Computed values

[PBE] KCrI₄ (space group R3̄): net spin moment = 0.50 μB/atom
[r2SCAN] SrThV₂O₈ (space group I4̄m2): net spin moment = 0.00 μB/atom
[r2SCAN+rVV10] NiCr3O6 (space group R3): net spin moment = 0.00 μB/atom
[r2SCAN] CsAgCl₂ (space group Pa3̄): net spin moment = 0.00 μB/atom
[r2SCAN] SrAlSiH (space group P3m1): net spin moment = 0.00 μB/atom
[r2SCAN] Ir₂HfSi (space group P6₃/mmc): net spin moment = 0.00 μB/atom
[r2SCAN] TlAuS₂ (space group Pnnm): net spin moment = 0.00 μB/atom
[r2SCAN+U] NiCoMnF₆ (space group P312): net spin moment = 0.67 μB/atom
[HSEsol] K₂S₃ (dipotassium trisulfide) (space group Cmc2₁): net spin moment = 0.00 μB/atom
[r2SCAN+rVV10] CuAu-ordered copper aluminium disulphide: net spin moment = 0.00 μB/atom
[r2SCAN] BaCuSeF (space group P4/nmm): net spin moment = 0.00 μB/atom
[r2SCAN] Ba₂SnTe₄ (space group Fd3̄m): net spin moment = 0.00 μB/atom
[PBE] GdCr₂B₆ (space group Immm): net spin moment = 0.72 μB/atom
[HSE06] beta-manganous sulfide: net spin moment = 0.00 μB/atom
[r2SCAN+rVV10] InCrF₃ (space group P3₁21): net spin moment = 0.80 μB/atom
[PBE] BaPdSe2 (space group I-42d): net spin moment = 0.00 μB/atom
[r2SCAN] CdTiTeO₆ (space group P312): net spin moment = 0.00 μB/atom
[r2SCAN+rVV10] Mg₂GeO₄ (magnesium orthogermanate) (space group Fd3̄m): net spin moment = 0.00 μB/atom
[r2SCAN+U] MgV₄O₅ (space group C2/m): net spin moment = 0.00 μB/atom
[r2SCAN] LaRh₃CuSi (space group P6̄m2): net spin moment = 0.00 μB/atom
[r2SCAN+rVV10] La2CTe (space group R-3m): net spin moment = 0.00 μB/atom
[r2SCAN+rVV10] Ra₂CdAs₂ (space group Pnma): net spin moment = 0.00 μB/atom
[r2SCAN+U] Cs₂FeScO₄ (space group F4̄3m): net spin moment = 0.00 μB/atom
[r2SCAN+rVV10] KTl₅S₃ (space group Cm): net spin moment = 0.00 μB/atom